DFT results

- tetragonal MoCrSi4 (space group P4/mmm): DFT-r2SCAN Mo 4d electron count per atom (filled states) 5.7, occupied Mo 4d band centre relative to EF -3.18 eV, Cr 3d electron count per atom (filled states) 5.6, occupied Cr 3d band centre relative to EF -2.25 eV, Si 3p electron count per atom (filled states) 2.7, occupied Si 3p band centre relative to EF -5.02 eV
- monoclinic IrSb3S6 (space group P2_1/m): r2SCAN+rVV10 Ir 5d electron count per atom (filled states) 7.6, mean energy of the filled iridium 5d states measured from the valence band edge -2.96 eV, Sb 5s electron count per atom (filled states) 1.9, mean energy of the filled antimony 5s states measured from the valence band edge -8.82 eV, Sb 5p electron count per atom (filled states) 2.4, S 3p electron count per atom (filled states) 4.5
- GaHfSbO6 (space group P42nm): DFT-r2SCAN Sb 5s electron count per atom (filled states) 0.7, mean energy of the filled antimony 5s states measured from the valence band edge -8.24 eV, Sb 5p electron count per atom (filled states) 1.1, mean energy of the filled antimony 5p states measured from the valence band edge -4.85 eV, O 2p electron count per atom (filled states) 5.0, mean energy of the filled oxygen 2p states measured from the valence band edge -2.61 eV
- hexagonal NpPt3 (space group P6_3/mmc): DFT-r2SCAN Np 6d electron count per atom (filled states) 2.8, occupied Np 6d band centre relative to EF -4.04 eV, Np 5f electron count per atom (filled states) 3.9, occupied Np 5f band centre relative to EF -1.71 eV, Pt 5d electron count per atom (filled states) 8.9, occupied Pt 5d band centre relative to EF -3.55 eV
- rhombohedral K3AgMgCl6 (space group R-3m): r2SCAN+rVV10 K 3p electron count per atom (filled states) 6.0, mean energy of the filled potassium 3p states measured from the valence band edge -12.51 eV, Ag 4d electron count per atom (filled states) 9.9, mean energy of the filled silver 4d states measured from the valence band edge -1.42 eV, Cl 3p electron count per atom (filled states) 5.7, mean energy of the filled chlorine 3p states measured from the valence band edge -2.20 eV
- tetragonal Sc4AsS4 (space group I4/m): DFT-r2SCAN Sc 3d electron count per atom (filled states) 1.8, As 4s electron count per atom (filled states) 1.6, occupied As 4s band centre relative to EF -10.65 eV, As 4p electron count per atom (filled states) 4.0, occupied As 4p band centre relative to EF -2.25 eV, S 3p electron count per atom (filled states) 4.8
- trigonal K3AcNb2O8 (space group P-3m1): DFT-r2SCAN Nb 4d electron count per atom (filled states) 2.7, mean energy of the filled niobium 4d states measured from the valence band edge -2.43 eV, O 2p electron count per atom (filled states) 4.9, mean energy of the filled oxygen 2p states measured from the valence band edge -1.28 eV
- triclinic C16H10BrF3N2O (space group P-1): r2SCAN+rVV10 N 2p electron count per atom (filled states) 3.5, mean energy of the filled nitrogen 2p states measured from the valence band edge -3.18 eV, Br 4p electron count per atom (filled states) 5.0, mean energy of the filled bromine 4p states measured from the valence band edge -1.91 eV, F 2p electron count per atom (filled states) 5.2, mean energy of the filled fluorine 2p states measured from the valence band edge -5.95 eV
- Pd6AlSn2 (space group P-62m): DFT-r2SCAN Pd 4d electron count per atom (filled states) 9.4, occupied Pd 4d band centre relative to EF -3.00 eV, Al 3p electron count per atom (filled states) 2.0, occupied Al 3p band centre relative to EF -3.77 eV, Sn 5s electron count per atom (filled states) 1.3, occupied Sn 5s band centre relative to EF -8.02 eV
- tetragonal Y2AuZn7 (space group P-4m2): DFT-r2SCAN Y 4d electron count per atom (filled states) 2.6, occupied Y 4d band centre relative to EF -1.98 eV, Au 5d electron count per atom (filled states) 9.7, occupied Au 5d band centre relative to EF -4.95 eV, Zn 3d electron count per atom (filled states) 10, occupied Zn 3d band centre relative to EF -7.46 eV
- CuInSn2 (space group R3m): DFT-r2SCAN Sn 5s electron count per atom (filled states) 1.5, occupied Sn 5s band centre relative to EF -7.00 eV, Sn 5p electron count per atom (filled states) 2.6, occupied Sn 5p band centre relative to EF -3.06 eV
- rhombohedral Ca5Y3S8 (space group R-3m): DFT-r2SCAN Y 4d electron count per atom (filled states) 2.1, S 3p electron count per atom (filled states) 5.1, occupied S 3p band centre relative to EF -4.99 eV